Relaxed structures from a DFT study of these cases:
- a 2-atom Sb cluster on bare TaC(100)
- a single Sb adatom on bare TaC(100)
- a 3-atom Sb cluster on bare TaC(100)
- a 4-atom Sb cluster on bare TaC(100)
- a 5-atom Sb cluster on bare TaC(100)
- a 6-atom Sb cluster on bare TaC(100)

They can include metastable forms and reference structures, such as a clean host or a free molecule. Learned potentials proposed many of the starting structures, and made any amorphous part.

A slab (C52Sb4Ta52), relaxed in PBEsol with the first 52 atoms held:
108
Lattice="11.3545 0 0 0 11.3545 0 0 0 25.2" pbc="T T F"
C 0 0 2
Ta 2.184 0.437 2
C 4.367 0.873 2
Ta 6.551 1.31 2
C 8.734 1.747 2
Ta 10.918 2.184 2
C 1.747 2.62 2
Ta 3.93 3.057 2
C 6.114 3.494 2
Ta 8.298 3.93 2
C 10.481 4.367 2
Ta 1.31 4.804 2
C 3.494 5.24 2
Ta 5.677 5.677 2
C 7.861 6.114 2
Ta 10.044 6.551 2
C 0.873 6.987 2
Ta 3.057 7.424 2
C 5.24 7.861 2
Ta 7.424 8.298 2
C 9.608 8.734 2
Ta 0.437 9.171 2
C 2.62 9.608 2
Ta 4.804 10.044 2
C 6.987 10.481 2
Ta 9.171 10.918 2
Ta 0 0 4.227
C 2.184 0.437 4.227
Ta 4.367 0.873 4.227
C 6.551 1.31 4.227
Ta 8.734 1.747 4.227
C 10.918 2.184 4.227
Ta 1.747 2.62 4.227
C 3.93 3.057 4.227
Ta 6.114 3.494 4.227
C 8.298 3.93 4.227
Ta 10.481 4.367 4.227
C 1.31 4.804 4.227
Ta 3.494 5.24 4.227
C 5.677 5.677 4.227
Ta 7.861 6.114 4.227
C 10.044 6.551 4.227
Ta 0.873 6.987 4.227
C 3.057 7.424 4.227
Ta 5.24 7.861 4.227
C 7.424 8.298 4.227
Ta 9.608 8.734 4.227
C 0.437 9.171 4.227
Ta 2.62 9.608 4.227
C 4.804 10.044 4.227
Ta 6.987 10.481 4.227
C 9.171 10.918 4.227
Ta 2.227 0.443 6.425
Ta 6.508 1.304 6.425
Ta 10.938 2.187 6.394
Ta 3.936 3.014 6.425
Ta 8.287 3.925 6.395
Ta 1.315 4.794 6.395
Ta 5.681 5.656 6.394
Ta 10.044 6.551 6.4
Ta 3.053 7.445 6.394
Ta 7.419 8.308 6.395
Ta 0.447 9.176 6.395
Ta 4.798 10.087 6.425
Ta 9.15 10.914 6.394
C 0.003 0.001 6.464
C 4.367 0.873 6.538
C 8.731 1.746 6.464
C 1.754 2.616 6.457
C 6.11 3.486 6.457
C 10.481 4.366 6.461
C 3.494 5.238 6.464
C 7.86 6.114 6.461
C 0.874 6.987 6.461
C 5.24 7.864 6.464
C 9.608 8.735 6.461
C 2.624 9.615 6.457
C 6.98 10.485 6.457
Ta 8.751 1.752 8.523
Ta 10.483 4.37 8.524
Ta 3.489 5.257 8.523
Ta 7.864 6.112 8.524
Ta 0.87 6.99 8.524
Ta 5.246 7.844 8.523
Ta 9.605 8.731 8.524
Ta 11.338 11.349 8.523
C 2.154 0.432 8.607
C 6.58 1.315 8.606
Ta 1.747 2.619 8.595
C 3.926 3.086 8.607
Ta 6.113 3.493 8.595
Ta 2.621 9.608 8.595
C 4.809 10.015 8.606
Ta 6.987 10.482 8.595
C 10.916 2.182 8.703
C 8.306 3.928 8.699
C 1.312 4.812 8.699
C 5.675 5.678 8.703
C 10.044 6.551 8.701
C 3.059 7.423 8.703
C 7.422 8.289 8.699
C 0.428 9.173 8.699
C 9.172 10.92 8.703
Ta 4.367 0.873 9.072
Sb 2.702 1.987 11.329
Sb 5.481 2.539 11.329
Sb 3.254 10.563 11.329
Sb 6.032 11.114 11.329

A slab (C52Sb4Ta52), relaxed in RPBE with the first 52 atoms held:
108
Lattice="11.3545 0 0 0 11.3545 0 0 0 25.2" pbc="T T F"
C 0 0 2
Ta 2.184 0.437 2
C 4.367 0.873 2
Ta 6.551 1.31 2
C 8.734 1.747 2
Ta 10.918 2.184 2
C 1.747 2.62 2
Ta 3.93 3.057 2
C 6.114 3.494 2
Ta 8.298 3.93 2
C 10.481 4.367 2
Ta 1.31 4.804 2
C 3.494 5.24 2
Ta 5.677 5.677 2
C 7.861 6.114 2
Ta 10.044 6.551 2
C 0.873 6.987 2
Ta 3.057 7.424 2
C 5.24 7.861 2
Ta 7.424 8.298 2
C 9.608 8.734 2
Ta 0.437 9.171 2
C 2.62 9.608 2
Ta 4.804 10.044 2
C 6.987 10.481 2
Ta 9.171 10.918 2
Ta 0 0 4.227
C 2.184 0.437 4.227
Ta 4.367 0.873 4.227
C 6.551 1.31 4.227
Ta 8.734 1.747 4.227
C 10.918 2.184 4.227
Ta 1.747 2.62 4.227
C 3.93 3.057 4.227
Ta 6.114 3.494 4.227
C 8.298 3.93 4.227
Ta 10.481 4.367 4.227
C 1.31 4.804 4.227
Ta 3.494 5.24 4.227
C 5.677 5.677 4.227
Ta 7.861 6.114 4.227
C 10.044 6.551 4.227
Ta 0.873 6.987 4.227
C 3.057 7.424 4.227
Ta 5.24 7.861 4.227
C 7.424 8.298 4.227
Ta 9.608 8.734 4.227
C 0.437 9.171 4.227
Ta 2.62 9.608 4.227
C 4.804 10.044 4.227
Ta 6.987 10.481 4.227
C 9.171 10.918 4.227
Ta 2.184 0.418 6.45
Ta 6.553 1.303 6.425
Ta 3.916 3.054 6.437
Ta 8.304 3.931 6.433
Ta 5.668 5.704 6.448
Ta 10.044 6.54 6.439
Ta 7.394 8.294 6.44
Ta 0.469 9.174 6.448
Ta 9.178 10.921 6.427
C 0.002 0.003 6.502
C 4.369 0.868 6.508
C 8.736 1.748 6.502
Ta 10.929 2.202 6.469
C 1.749 2.617 6.502
C 6.11 3.495 6.498
C 10.482 4.37 6.502
Ta 1.302 4.797 6.477
C 3.49 5.243 6.524
C 7.857 6.116 6.502
C 0.878 6.988 6.523
Ta 3.076 7.448 6.481
C 5.236 7.859 6.506
C 9.608 8.733 6.499
C 2.622 9.605 6.503
Ta 4.784 10.015 6.456
C 6.986 10.478 6.505
Ta 4.386 0.866 8.605
Ta 8.729 1.742 8.603
Ta 1.78 2.561 8.644
Ta 6.119 3.488 8.591
Ta 10.416 4.377 8.648
Ta 3.539 5.246 8.641
Ta 7.849 6.121 8.6
Ta 0.865 7.035 8.642
Ta 9.601 8.736 8.591
Ta 6.995 10.48 8.602
Ta 11.341 11.35 8.605
C 1.317 4.819 8.708
C 3.05 7.409 8.745
Ta 5.25 7.866 8.72
Ta 2.617 9.623 8.715
C 2.186 0.442 8.809
C 6.55 1.307 8.791
C 10.912 2.181 8.782
C 3.943 3.05 8.778
C 8.292 3.931 8.808
C 5.688 5.657 8.775
C 10.036 6.564 8.775
C 7.435 8.301 8.792
C 0.415 9.177 8.777
C 4.815 10.053 8.764
C 9.171 10.924 8.792
Sb 1.067 4.436 10.92
Sb 5.005 7.764 11.737
Sb 2.618 9.378 11.73
Sb 2.492 6.617 12.465

A slab (C52Sb4Ta52), relaxed in PBEsol with the first 52 atoms held:
108
Lattice="11.3545 0 0 0 11.3545 0 0 0 25.2" pbc="T T F"
C 0 0 2
Ta 2.184 0.437 2
C 4.367 0.873 2
Ta 6.551 1.31 2
C 8.734 1.747 2
Ta 10.918 2.184 2
C 1.747 2.62 2
Ta 3.93 3.057 2
C 6.114 3.494 2
Ta 8.298 3.93 2
C 10.481 4.367 2
Ta 1.31 4.804 2
C 3.494 5.24 2
Ta 5.677 5.677 2
C 7.861 6.114 2
Ta 10.044 6.551 2
C 0.873 6.987 2
Ta 3.057 7.424 2
C 5.24 7.861 2
Ta 7.424 8.298 2
C 9.608 8.734 2
Ta 0.437 9.171 2
C 2.62 9.608 2
Ta 4.804 10.044 2
C 6.987 10.481 2
Ta 9.171 10.918 2
Ta 0 0 4.227
C 2.184 0.437 4.227
Ta 4.367 0.873 4.227
C 6.551 1.31 4.227
Ta 8.734 1.747 4.227
C 10.918 2.184 4.227
Ta 1.747 2.62 4.227
C 3.93 3.057 4.227
Ta 6.114 3.494 4.227
C 8.298 3.93 4.227
Ta 10.481 4.367 4.227
C 1.31 4.804 4.227
Ta 3.494 5.24 4.227
C 5.677 5.677 4.227
Ta 7.861 6.114 4.227
C 10.044 6.551 4.227
Ta 0.873 6.987 4.227
C 3.057 7.424 4.227
Ta 5.24 7.861 4.227
C 7.424 8.298 4.227
Ta 9.608 8.734 4.227
C 0.437 9.171 4.227
Ta 2.62 9.608 4.227
C 4.804 10.044 4.227
Ta 6.987 10.481 4.227
C 9.171 10.918 4.227
Ta 2.184 0.417 6.403
Ta 6.553 1.304 6.385
Ta 10.929 2.204 6.423
Ta 3.914 3.056 6.396
Ta 8.304 3.93 6.39
Ta 1.302 4.795 6.438
Ta 5.665 5.705 6.405
Ta 10.047 6.539 6.398
Ta 3.075 7.449 6.435
Ta 7.394 8.294 6.396
Ta 0.471 9.173 6.405
Ta 4.785 10.014 6.408
Ta 9.177 10.92 6.387
C 0.002 0.003 6.46
C 4.369 0.867 6.464
C 8.736 1.748 6.458
C 1.748 2.615 6.454
C 6.108 3.496 6.456
C 10.481 4.37 6.454
C 3.49 5.245 6.479
C 7.857 6.116 6.46
C 0.878 6.989 6.48
C 5.235 7.859 6.454
C 9.61 8.732 6.457
C 2.622 9.604 6.452
C 6.986 10.478 6.462
Ta 4.389 0.864 8.528
Ta 8.728 1.74 8.525
Ta 6.118 3.489 8.516
Ta 7.847 6.122 8.524
Ta 9.602 8.735 8.517
Ta 6.993 10.479 8.526
Ta 11.339 11.348 8.528
Ta 1.787 2.55 8.56
Ta 10.405 4.379 8.562
C 1.318 4.819 8.614
Ta 3.543 5.251 8.569
Ta 0.869 7.04 8.569
C 3.05 7.408 8.65
Ta 5.252 7.87 8.614
Ta 2.618 9.626 8.61
C 2.187 0.439 8.716
C 6.55 1.308 8.697
C 10.911 2.181 8.692
C 3.942 3.05 8.691
C 8.291 3.932 8.711
C 5.69 5.657 8.683
C 10.038 6.565 8.69
C 7.434 8.301 8.702
C 0.413 9.179 8.687
C 4.814 10.052 8.679
C 9.17 10.925 8.698
Sb 1.034 4.384 10.756
Sb 4.932 7.681 11.528
Sb 2.566 9.253 11.524
Sb 2.458 6.524 12.201

A slab (C52Sb5Ta52), relaxed in r2SCAN+rVV10 with the first 52 atoms held:
109
Lattice="11.3545 0 0 0 11.3545 0 0 0 25.2" pbc="T T F"
C 0 0 2
Ta 2.184 0.437 2
C 4.367 0.873 2
Ta 6.551 1.31 2
C 8.734 1.747 2
Ta 10.918 2.184 2
C 1.747 2.62 2
Ta 3.93 3.057 2
C 6.114 3.494 2
Ta 8.298 3.93 2
C 10.481 4.367 2
Ta 1.31 4.804 2
C 3.494 5.24 2
Ta 5.677 5.677 2
C 7.861 6.114 2
Ta 10.044 6.551 2
C 0.873 6.987 2
Ta 3.057 7.424 2
C 5.24 7.861 2
Ta 7.424 8.298 2
C 9.608 8.734 2
Ta 0.437 9.171 2
C 2.62 9.608 2
Ta 4.804 10.044 2
C 6.987 10.481 2
Ta 9.171 10.918 2
Ta 0 0 4.227
C 2.184 0.437 4.227
Ta 4.367 0.873 4.227
C 6.551 1.31 4.227
Ta 8.734 1.747 4.227
C 10.918 2.184 4.227
Ta 1.747 2.62 4.227
C 3.93 3.057 4.227
Ta 6.114 3.494 4.227
C 8.298 3.93 4.227
Ta 10.481 4.367 4.227
C 1.31 4.804 4.227
Ta 3.494 5.24 4.227
C 5.677 5.677 4.227
Ta 7.861 6.114 4.227
C 10.044 6.551 4.227
Ta 0.873 6.987 4.227
C 3.057 7.424 4.227
Ta 5.24 7.861 4.227
C 7.424 8.298 4.227
Ta 9.608 8.734 4.227
C 0.437 9.171 4.227
Ta 2.62 9.608 4.227
C 4.804 10.044 4.227
Ta 6.987 10.481 4.227
C 9.171 10.918 4.227
Ta 2.184 0.479 6.45
Ta 6.529 1.289 6.413
Ta 10.969 2.191 6.432
Ta 3.881 3.052 6.418
Ta 8.322 3.933 6.397
Ta 1.314 4.758 6.426
Ta 5.664 5.677 6.392
Ta 10.049 6.537 6.396
Ta 3.075 7.405 6.414
Ta 7.403 8.302 6.428
Ta 0.44 9.197 6.396
Ta 9.178 10.922 6.399
C 0.005 0.01 6.481
C 4.362 0.876 6.489
C 8.738 1.746 6.488
C 1.75 2.619 6.532
C 6.113 3.487 6.481
C 10.488 4.363 6.47
C 3.488 5.232 6.472
C 7.86 6.113 6.479
C 0.875 6.986 6.481
C 5.239 7.854 6.48
C 9.605 8.733 6.479
C 2.619 9.609 6.502
Ta 4.796 10.044 6.457
C 6.987 10.478 6.494
Ta 8.718 1.752 8.549
Ta 6.134 3.503 8.539
Ta 7.874 6.11 8.548
Ta 0.861 6.995 8.541
Ta 9.613 8.732 8.545
Ta -0.001 0.018 8.63
C 2.194 0.43 8.632
C 10.903 2.181 8.616
C 3.941 3.061 8.613
Ta 10.487 4.361 8.623
C 1.299 4.82 8.604
Ta 3.473 5.224 8.625
Ta 5.249 7.789 8.597
Ta 2.575 9.569 8.595
C 4.799 10.043 8.586
Ta 7.033 10.489 8.6
Ta 4.349 0.93 8.667
C 6.548 1.32 8.729
C 8.298 3.921 8.724
C 5.683 5.666 8.737
C 10.044 6.556 8.725
C 3.041 7.407 8.706
C 7.436 8.284 8.706
C 0.441 9.169 8.736
C 9.165 10.922 8.742
Ta 1.738 2.63 9.174
Sb 4.844 9.837 10.754
Sb 0.638 0.975 11.424
Sb 0.042 3.764 11.413
Sb 2.806 4.398 11.403
Sb 3.423 1.611 11.486

A slab (C52Sb5Ta52), relaxed in r2SCAN+rVV10 with the first 52 atoms held:
109
Lattice="11.3545 0 0 0 11.3545 0 0 0 25.2" pbc="T T F"
C 0 0 2
Ta 2.184 0.437 2
C 4.367 0.873 2
Ta 6.551 1.31 2
C 8.734 1.747 2
Ta 10.918 2.184 2
C 1.747 2.62 2
Ta 3.93 3.057 2
C 6.114 3.494 2
Ta 8.298 3.93 2
C 10.481 4.367 2
Ta 1.31 4.804 2
C 3.494 5.24 2
Ta 5.677 5.677 2
C 7.861 6.114 2
Ta 10.044 6.551 2
C 0.873 6.987 2
Ta 3.057 7.424 2
C 5.24 7.861 2
Ta 7.424 8.298 2
C 9.608 8.734 2
Ta 0.437 9.171 2
C 2.62 9.608 2
Ta 4.804 10.044 2
C 6.987 10.481 2
Ta 9.171 10.918 2
Ta 0 0 4.227
C 2.184 0.437 4.227
Ta 4.367 0.873 4.227
C 6.551 1.31 4.227
Ta 8.734 1.747 4.227
C 10.918 2.184 4.227
Ta 1.747 2.62 4.227
C 3.93 3.057 4.227
Ta 6.114 3.494 4.227
C 8.298 3.93 4.227
Ta 10.481 4.367 4.227
C 1.31 4.804 4.227
Ta 3.494 5.24 4.227
C 5.677 5.677 4.227
Ta 7.861 6.114 4.227
C 10.044 6.551 4.227
Ta 0.873 6.987 4.227
C 3.057 7.424 4.227
Ta 5.24 7.861 4.227
C 7.424 8.298 4.227
Ta 9.608 8.734 4.227
C 0.437 9.171 4.227
Ta 2.62 9.608 4.227
C 4.804 10.044 4.227
Ta 6.987 10.481 4.227
C 9.171 10.918 4.227
Ta 2.187 0.418 6.401
Ta 6.554 1.305 6.4
Ta 10.914 2.189 6.399
Ta 3.927 3.075 6.401
Ta 8.292 3.927 6.399
Ta 10.063 6.554 6.401
Ta 7.406 8.294 6.401
Ta 9.176 10.921 6.399
C 4.366 0.871 6.482
C 8.734 1.747 6.476
C 1.748 2.623 6.481
C 6.109 3.497 6.484
C 10.484 4.372 6.484
Ta 1.341 4.852 6.465
C 3.491 5.249 6.495
Ta 5.629 5.707 6.465
C 7.859 6.115 6.481
C 0.882 6.99 6.495
Ta 3.057 7.425 6.465
C 5.232 7.859 6.495
C 9.61 8.733 6.481
Ta 0.484 9.14 6.465
C 2.622 9.6 6.495
Ta 4.774 9.997 6.466
C 6.984 10.476 6.484
C 0.005 11.352 6.484
Ta 8.734 1.747 8.546
Ta 11.347 0.011 8.559
Ta 4.37 0.884 8.555
Ta 1.743 2.612 8.554
Ta 6.121 3.483 8.559
Ta 10.471 4.36 8.559
C 1.275 4.756 8.647
C 5.726 5.642 8.647
Ta 7.87 6.111 8.554
C 3.057 7.425 8.591
Ta 9.598 8.737 8.554
C 0.389 9.206 8.647
C 4.839 10.093 8.647
Ta 6.999 10.488 8.56
C 2.184 0.449 8.699
C 6.555 1.312 8.723
C 10.913 2.182 8.723
C 3.93 3.046 8.701
C 8.299 3.926 8.723
Ta 3.493 5.234 8.742
C 10.033 6.551 8.7
Ta 0.867 6.987 8.743
Ta 5.247 7.859 8.745
C 7.436 8.297 8.699
Ta 2.62 9.614 8.745
C 9.169 10.922 8.724
Sb 1.745 5.466 11.105
Sb 5.025 6.108 11.098
Sb 1.084 8.748 11.094
Sb 4.386 9.41 11.085
Sb 3.061 7.436 12.921

A slab (C52Sb5Ta52), relaxed in RPBE with the first 52 atoms held:
109
Lattice="11.3545 0 0 0 11.3545 0 0 0 25.2" pbc="T T F"
C 0 0 2
Ta 2.184 0.437 2
C 4.367 0.873 2
Ta 6.551 1.31 2
C 8.734 1.747 2
Ta 10.918 2.184 2
C 1.747 2.62 2
Ta 3.93 3.057 2
C 6.114 3.494 2
Ta 8.298 3.93 2
C 10.481 4.367 2
Ta 1.31 4.804 2
C 3.494 5.24 2
Ta 5.677 5.677 2
C 7.861 6.114 2
Ta 10.044 6.551 2
C 0.873 6.987 2
Ta 3.057 7.424 2
C 5.24 7.861 2
Ta 7.424 8.298 2
C 9.608 8.734 2
Ta 0.437 9.171 2
C 2.62 9.608 2
Ta 4.804 10.044 2
C 6.987 10.481 2
Ta 9.171 10.918 2
Ta 0 0 4.227
C 2.184 0.437 4.227
Ta 4.367 0.873 4.227
C 6.551 1.31 4.227
Ta 8.734 1.747 4.227
C 10.918 2.184 4.227
Ta 1.747 2.62 4.227
C 3.93 3.057 4.227
Ta 6.114 3.494 4.227
C 8.298 3.93 4.227
Ta 10.481 4.367 4.227
C 1.31 4.804 4.227
Ta 3.494 5.24 4.227
C 5.677 5.677 4.227
Ta 7.861 6.114 4.227
C 10.044 6.551 4.227
Ta 0.873 6.987 4.227
C 3.057 7.424 4.227
Ta 5.24 7.861 4.227
C 7.424 8.298 4.227
Ta 9.608 8.734 4.227
C 0.437 9.171 4.227
Ta 2.62 9.608 4.227
C 4.804 10.044 4.227
Ta 6.987 10.481 4.227
C 9.171 10.918 4.227
Ta 6.531 1.292 6.447
Ta 8.319 3.932 6.43
Ta 5.666 5.676 6.426
Ta 10.048 6.539 6.43
Ta 3.072 7.406 6.447
Ta 0.439 9.195 6.429
Ta 9.178 10.922 6.432
C 0.004 0.008 6.51
Ta 2.184 0.476 6.483
C 4.363 0.876 6.519
C 8.739 1.746 6.514
Ta 10.965 2.189 6.464
Ta 3.886 3.052 6.45
C 6.113 3.488 6.507
C 10.486 4.364 6.499
Ta 1.313 4.762 6.457
C 3.489 5.234 6.501
C 7.86 6.113 6.504
C 0.874 6.985 6.507
C 5.239 7.855 6.508
Ta 7.407 8.301 6.463
C 9.605 8.733 6.504
C 2.619 9.609 6.532
Ta 4.797 10.045 6.49
C 6.987 10.479 6.521
C 1.749 2.62 6.557
Ta 8.72 1.75 8.602
Ta 6.132 3.501 8.591
Ta 7.872 6.11 8.603
Ta 0.86 6.994 8.594
Ta 9.611 8.733 8.598
Ta 0 0.019 8.689
C 2.19 0.44 8.702
Ta 4.349 0.925 8.727
C 10.912 2.184 8.684
C 3.932 3.059 8.682
Ta 10.488 4.362 8.682
C 1.302 4.809 8.673
Ta 3.474 5.224 8.685
Ta 5.249 7.793 8.652
Ta 2.578 9.571 8.651
C 4.799 10.042 8.652
Ta 7.03 10.488 8.655
C 6.548 1.321 8.797
C 8.297 3.921 8.792
C 5.681 5.665 8.806
C 10.043 6.556 8.796
C 3.04 7.407 8.775
C 7.435 8.284 8.777
C 0.44 9.169 8.804
C 9.167 10.922 8.813
Ta 1.738 2.629 9.271
Sb 4.852 9.852 10.862
Sb 0.011 3.783 11.55
Sb 2.813 4.432 11.538
Sb 0.614 0.952 11.564
Sb 3.436 1.601 11.63

A slab (C52Sb5Ta52), relaxed in PBEsol with the first 52 atoms held:
109
Lattice="11.3545 0 0 0 11.3545 0 0 0 25.2" pbc="T T F"
C 0 0 2
Ta 2.184 0.437 2
C 4.367 0.873 2
Ta 6.551 1.31 2
C 8.734 1.747 2
Ta 10.918 2.184 2
C 1.747 2.62 2
Ta 3.93 3.057 2
C 6.114 3.494 2
Ta 8.298 3.93 2
C 10.481 4.367 2
Ta 1.31 4.804 2
C 3.494 5.24 2
Ta 5.677 5.677 2
C 7.861 6.114 2
Ta 10.044 6.551 2
C 0.873 6.987 2
Ta 3.057 7.424 2
C 5.24 7.861 2
Ta 7.424 8.298 2
C 9.608 8.734 2
Ta 0.437 9.171 2
C 2.62 9.608 2
Ta 4.804 10.044 2
C 6.987 10.481 2
Ta 9.171 10.918 2
Ta 0 0 4.227
C 2.184 0.437 4.227
Ta 4.367 0.873 4.227
C 6.551 1.31 4.227
Ta 8.734 1.747 4.227
C 10.918 2.184 4.227
Ta 1.747 2.62 4.227
C 3.93 3.057 4.227
Ta 6.114 3.494 4.227
C 8.298 3.93 4.227
Ta 10.481 4.367 4.227
C 1.31 4.804 4.227
Ta 3.494 5.24 4.227
C 5.677 5.677 4.227
Ta 7.861 6.114 4.227
C 10.044 6.551 4.227
Ta 0.873 6.987 4.227
C 3.057 7.424 4.227
Ta 5.24 7.861 4.227
C 7.424 8.298 4.227
Ta 9.608 8.734 4.227
C 0.437 9.171 4.227
Ta 2.62 9.608 4.227
C 4.804 10.044 4.227
Ta 6.987 10.481 4.227
C 9.171 10.918 4.227
Ta 2.182 0.474 6.437
Ta 6.532 1.292 6.403
Ta 10.964 2.19 6.422
Ta 3.888 3.052 6.409
Ta 8.319 3.933 6.39
Ta 1.315 4.762 6.417
Ta 5.664 5.677 6.385
Ta 10.049 6.537 6.389
Ta 3.072 7.407 6.404
Ta 7.406 8.301 6.415
Ta 0.438 9.194 6.388
Ta 4.797 10.047 6.441
Ta 9.178 10.922 6.39
C 0.005 0.01 6.46
C 4.361 0.877 6.468
C 8.739 1.746 6.467
C 1.75 2.62 6.534
C 6.113 3.487 6.461
C 10.488 4.363 6.453
C 3.488 5.232 6.455
C 7.859 6.114 6.46
C 0.874 6.986 6.461
C 5.239 7.854 6.462
C 9.604 8.732 6.46
C 2.618 9.608 6.479
C 6.987 10.479 6.473
Ta 8.72 1.75 8.525
Ta 6.133 3.502 8.516
Ta 7.87 6.111 8.524
Ta 0.861 6.995 8.519
Ta 9.61 8.73 8.52
Ta 11.35 0.01 8.595
C 2.195 0.42 8.618
Ta 4.359 0.92 8.627
C 10.893 2.179 8.609
C 3.952 3.062 8.605
Ta 10.481 4.365 8.59
C 1.298 4.83 8.6
Ta 3.48 5.231 8.592
Ta 5.25 7.796 8.565
Ta 2.576 9.57 8.566
C 4.8 10.039 8.563
Ta 7.032 10.488 8.57
C 6.552 1.318 8.704
C 8.296 3.923 8.7
C 5.684 5.668 8.71
C 10.041 6.557 8.7
C 3.043 7.412 8.69
C 7.433 8.285 8.69
C 0.438 9.166 8.71
C 9.164 10.919 8.715
Ta 1.743 2.627 9.091
Sb 4.831 9.889 10.72
Sb 0.65 0.968 11.338
Sb 0.058 3.744 11.333
Sb 2.809 4.371 11.325
Sb 3.425 1.59 11.409

A slab (C52Sb5Ta52), relaxed in RPBE with the first 52 atoms held:
109
Lattice="11.3545 0 0 0 11.3545 0 0 0 25.2" pbc="T T F"
C 0 0 2
Ta 2.184 0.437 2
C 4.367 0.873 2
Ta 6.551 1.31 2
C 8.734 1.747 2
Ta 10.918 2.184 2
C 1.747 2.62 2
Ta 3.93 3.057 2
C 6.114 3.494 2
Ta 8.298 3.93 2
C 10.481 4.367 2
Ta 1.31 4.804 2
C 3.494 5.24 2
Ta 5.677 5.677 2
C 7.861 6.114 2
Ta 10.044 6.551 2
C 0.873 6.987 2
Ta 3.057 7.424 2
C 5.24 7.861 2
Ta 7.424 8.298 2
C 9.608 8.734 2
Ta 0.437 9.171 2
C 2.62 9.608 2
Ta 4.804 10.044 2
C 6.987 10.481 2
Ta 9.171 10.918 2
Ta 0 0 4.227
C 2.184 0.437 4.227
Ta 4.367 0.873 4.227
C 6.551 1.31 4.227
Ta 8.734 1.747 4.227
C 10.918 2.184 4.227
Ta 1.747 2.62 4.227
C 3.93 3.057 4.227
Ta 6.114 3.494 4.227
C 8.298 3.93 4.227
Ta 10.481 4.367 4.227
C 1.31 4.804 4.227
Ta 3.494 5.24 4.227
C 5.677 5.677 4.227
Ta 7.861 6.114 4.227
C 10.044 6.551 4.227
Ta 0.873 6.987 4.227
C 3.057 7.424 4.227
Ta 5.24 7.861 4.227
C 7.424 8.298 4.227
Ta 9.608 8.734 4.227
C 0.437 9.171 4.227
Ta 2.62 9.608 4.227
C 4.804 10.044 4.227
Ta 6.987 10.481 4.227
C 9.171 10.918 4.227
Ta 2.187 0.42 6.433
Ta 6.554 1.304 6.432
Ta 10.915 2.189 6.431
Ta 3.928 3.073 6.433
Ta 8.292 3.927 6.431
Ta 10.061 6.554 6.433
Ta 7.407 8.294 6.433
Ta 9.177 10.921 6.431
C 4.366 0.871 6.508
C 8.734 1.747 6.501
C 1.748 2.623 6.508
C 6.11 3.497 6.511
C 10.484 4.371 6.511
Ta 1.338 4.848 6.498
C 3.491 5.248 6.523
Ta 5.634 5.705 6.497
C 7.859 6.115 6.508
C 0.881 6.99 6.523
Ta 3.057 7.425 6.497
C 5.233 7.858 6.523
C 9.61 8.733 6.508
Ta 0.48 9.143 6.498
C 2.623 9.6 6.523
Ta 4.776 10.001 6.498
C 6.984 10.477 6.511
C 0.004 11.352 6.511
Ta 11.348 0.013 8.613
Ta 4.371 0.883 8.607
Ta 8.734 1.747 8.6
Ta 1.743 2.612 8.607
Ta 6.12 3.482 8.613
Ta 10.469 4.361 8.613
Ta 7.87 6.11 8.607
Ta 9.599 8.738 8.607
Ta 7.001 10.488 8.614
C 1.279 4.761 8.72
C 5.72 5.646 8.719
C 3.057 7.425 8.658
C 0.394 9.203 8.719
C 4.835 10.087 8.719
C 2.184 0.449 8.767
C 6.555 1.311 8.794
C 10.914 2.183 8.794
C 3.93 3.045 8.768
C 8.298 3.926 8.794
Ta 3.493 5.234 8.802
C 10.033 6.551 8.768
Ta 0.867 6.987 8.802
Ta 5.247 7.859 8.803
C 7.436 8.297 8.767
Ta 2.62 9.614 8.803
C 9.17 10.922 8.794
Sb 1.742 5.461 11.227
Sb 5.027 6.106 11.222
Sb 1.084 8.748 11.218
Sb 4.384 9.406 11.212
Sb 3.06 7.432 13.11
